DFT results

According to PBEsol ΔSCF on r²SCAN geometries, the magnesium-magnesium pair (Mg_{B}–Mg_{B}) in h-boron nitride (P6_3/mmc, #194) (at the measured lattice, charge 0, atom: Mg with 4 N at 1.98 to 2.24 Å, part of the defect) (remark: such values missed their lab check, which had only other elements; the frozen core may make Mg's shifts 10 to 20% too large) has a ΔE_B(Mg 2p) relative to Mg_B (q = -1) of 2.61 eV.
At the r²SCAN ΔSCF level, silver on the magnesium site (Ag_{Mg}) in magnesium oxide (Fm-3m, #225) (charge -1, atom: Mg with 6 O at 1.95 to 2.12 Å, 4.3 Å from the defect) (remark: such values missed their lab check, which had only other elements; the frozen core may make Mg's shifts 10 to 20% too large) shows a Mg 2p core-level binding energy shift from the defect-free crystal of -0.68 eV, a Mg 2p BE shift due to initial-state effects, relative to the perfect lattice of -0.61 eV and a core-hole screening component of the magnesium 2p XPS chemical shift vs. the defect-free crystal of -0.07 eV.
At the PBEsol ΔSCF on r²SCAN geometries level, the carbon-magnesium pair (C_{O}–Mg_{Al}) in corundum (alumina) (charge +1, atom: Mg with 5 O at 1.88 to 2.16 Å and 1 C at 2.13 Å, part of the defect) (remark: such values missed their lab check, which had only other elements; the frozen core may make Mg's shifts 10 to 20% too large) shows a ΔE_B(Mg 2p) relative to Mg_Al (q = -1) of 1.01 eV.
At the r²SCAN ΔSCF level, Mg on Si's site next to Si on N's site in β-Si3N4 (P63/m) (charge -1, on the N site with 3 Si at 1.73 Å, atom: Mg with 4 N at 1.92 to 2.50 Å and 1 Si at 2.50 Å, part of the defect) (remark: such values missed their lab check, which had only other elements; the frozen core may make Mg's shifts 10 to 20% too large) shows a ΔE_B(Mg 2p) relative to Mg_Si (q = -2) of 1.16 eV, an initial-state Mg 2p binding-energy shift with respect to the Mg_Si defect with charge -2 of 1.32 eV and a Mg 2p XPS shift due to final-state effects (referenced to magnesium substituting for silicon in the -2 charge state) of -0.16 eV.
According to PBEsol ΔSCF on r²SCAN geometries, Mg on Hf's site next to Zr on Hf's site in monoclinic HfO2 (P21/c) (charge -2, atom: Mg with 7 O at 2.02 to 2.50 Å, part of the defect) (remark: such values missed their lab check, which had only other elements; the frozen core may make Mg's shifts 10 to 20% too large) has a ΔE_B(Mg 2p) relative to Mg_Hf (q = -2) of 0.04 eV.